First-principles data

compound	space group	functional	remark	magnetic moment [μB per atom]
Ga2In2CuO7	P6_3/mmc, #194	DFT-r2SCAN	the magnetic order is undecided	0.00
InCuSi2As4	I-4, #82	r2SCAN+rVV10	-	0.00
antiperovskite ZnMn3N	-	DFT-r2SCAN	-	0.00
Cu4MnO2	R-3, #148	DFT-r2SCAN	the magnetic order is undecided	0.00
Ga2Ca3As2Te2	R-3m, #166	r2SCAN+rVV10	-	0.00
TiRu2Ge	Fm-3m, #225	DFT-HSE06	-	0.00
Ga2Be11Pd13	Cmmm, #65	DFT-r2SCAN	-	0.00
nepheline (AlNaSiO4)	-	DFT-r2SCAN	-	0.00
CoVSi	Pnma, #62	DFT-r2SCAN	-	0.00
Mo2TaCrO10	P2_1/m, #11	r2SCAN+U	-	0.00
Sc3CO2	P6_3/mmc, #194	DFT-r2SCAN	-	0.00
CrCuO4	P-1, #2	r2SCAN+U+rVV10	-	0.00
W8AgCa7O32	P-4, #81	r2SCAN+U+rVV10	the magnetic order is undecided	0.02
Cd24Mg5GeSe30	C2, #5	HSEsol	-	0.00
Nb4Li3O8	P-3m1, #164	DFT-r2SCAN	-	0.00
ThZr5C4N2	P21/m	DFT-r2SCAN	-	0.00